Simulation summary

When an In atom (bonded to 5 O; to 6 O without the defect; 2.32 Å from the defect) at an O vacancy (charge +2; the missing O was bonded to 3 In and 1 Ga; nearest metals Ga at 2.2 Å, In at 2.2 Å, In at 2.3 Å, In at 2.6 Å and Ga at 3.4 Å) in InGaZnO₄ (amorphous) is calculated with HSE06 on r²SCAN geometries (remark: such values missed their lab check, which had only other elements; a learned potential made the glass), the indium-115 quadrupolar coupling C_Q is -204 MHz.